Within r2SCAN+U, tetragonal calcium yttrium molybdenum oxide (CaYMo2O8) in I-4, no. 82 is found to have a volume of 12.6 Å³ per atom.

Nb6Mn5Ru in Immm was studied in r²SCAN, where its volume equals 14.5 Å³ per atom.

orthorhombic Sc5Si2Bi2 in Cmce, no. 64 was studied in r²SCAN, where its volume equals 22.3 Å³ per atom.

cubic barium yttrium bismuth oxide (Ba4YBi3O12) in Im-3m, no. 229 was studied in r²SCAN, where its volume equals 16.4 Å³ per atom.

Within r2SCAN+U, monoclinic potassium sodium chromium fluoride (KNa2CrF6) in P21/c, no. 14 is found to have a volume of 14.0 Å³ per atom.

Ba8IrPt2 in C2/m was studied in r²SCAN, where its volume equals 47.1 Å³ per atom.

Within r²SCAN, hexagonal RbBaCO3F in P-6m2, no. 187 is found to have a volume of 19.1 Å³ per atom.

monoclinic potassium lithium indium chloride (KLiInCl3) in P21/m, no. 11 was studied in r2SCAN+rVV10, where its volume equals 28.3 Å³ per atom.

Sc5Zn2Bi in I4/mcm was studied in r²SCAN, where its volume equals 21.7 Å³ per atom.

Within r²SCAN, ZrNiRuZn in Pmmm is found to have a volume of 14.5 Å³ per atom.

hexagonal barium gold oxide (BaAuO2) in P63/mmc, no. 194 was studied in r²SCAN, where its volume equals 23.4 Å³ per atom.

Within r²SCAN, Zr4Au3 in I4/mmm is found to have a volume of 20.4 Å³ per atom.

Within r2SCAN+rVV10, monoclinic cesium silver zinc iodide (CsAgZnI4) in P21/m, no. 11 is found to have a volume of 39.0 Å³ per atom.

Within r2SCAN+rVV10, monoclinic PtSbS4 in C2/m, no. 12 is found to have a volume of 21.2 Å³ per atom.

orthorhombic lanthanum tin antimonide (LaSnSb3) in Pbcm, no. 57 was studied in r2SCAN+rVV10, where its volume equals 29.4 Å³ per atom.

monoclinic sodium terbium thulium selenide (Na2TbTmSe4) in P2/m, no. 10 was studied in r2SCAN+rVV10, where its volume equals 24.8 Å³ per atom.

Within r²SCAN, orthorhombic nickel tin selenide (NiSnSe) in Pca21, no. 29 is found to have a volume of 18.6 Å³ per atom.

triclinic C9H17NO2 in P-1, no. 2 was studied in r2SCAN+rVV10, where its volume equals 7.2 Å³ per atom.

Within r²SCAN, trigonal CdCm6Si2S14 in P3, no. 143 is found to have a volume of 22.0 Å³ per atom.

monoclinic Na2CuCO7S in P21/m, no. 11 was studied in r²SCAN, where its volume equals 12.7 Å³ per atom.

Within r²SCAN, monoclinic VNi3Rh intermetallic in Cm, no. 8 is found to have a volume of 11.6 Å³ per atom.

orthorhombic sodium phosphide (NaP5) in Pnma, no. 62 was studied in r²SCAN, where its volume equals 21.1 Å³ per atom.

Within r²SCAN, orthorhombic Na2SiN2 in Pbcn, no. 60 is found to have a volume of 12.4 Å³ per atom.

Sc2PtAlS in P4/nmm was studied in r²SCAN, where its volume equals 17.9 Å³ per atom.

triclinic manganese iron oxide (Mn3Fe5O12) in P1, no. 1 was studied in r2SCAN+U, where its volume equals 10.5 Å³ per atom.

Within r²SCAN, hexagonal MgAg3Zn3 intermetallic in P63/m, no. 176 is found to have a volume of 15.9 Å³ per atom.

tetragonal VMoPt2 intermetallic in P4/mmm, no. 123 was studied in r²SCAN, where its volume equals 14.7 Å³ per atom.

Within r²SCAN, CrPd4Au in Pmmm is found to have a volume of 15.2 Å³ per atom.

Within r²SCAN, LiPaVO5 in C2/c is found to have a volume of 15.1 Å³ per atom.

Within r²SCAN, PbB12H12 in P31c is found to have a volume of 9.9 Å³ per atom.

orthorhombic barium copper magnesium sulfide (BaCuMg2S4) in Cmcm, no. 63 was studied in r²SCAN, where its volume equals 20.7 Å³ per atom.

tetragonal LaScHfIr2 intermetallic in I-4m2, no. 119 was studied in r²SCAN, where its volume equals 22.2 Å³ per atom.